DFT results

At the rMS-RPBEl level, Ag7Ga (space group No. 69) shows a V/N of 17.0 Å3/atom.
At the BEEF-vdW level, RuCu2Al3 (space group No. 164) shows a V/N of 13.5 Å3/atom.
According to r²SCAN, V6Ga2C (space group No. 123) has a V/N of 12.7 Å3/atom.
According to r²SCAN, Y6ScInN8 (space group No. 10) has a V/N of 14.0 Å3/atom.